Simulation summary

With optB86b-vdW, we obtain for corundum-type titanium(III) oxide (space group R-3c) an incompressibility of 225 GPa. Experimentally, it has a bulk modulus of 207.6 GPa (adiabatic).
With PET-OMat (a learned potential that was trained on PBE), at its own relaxed structure and not DFT's, we obtain for TiAu2 (space group I4/mmm) a ΔEf of -0.47 eV/atom.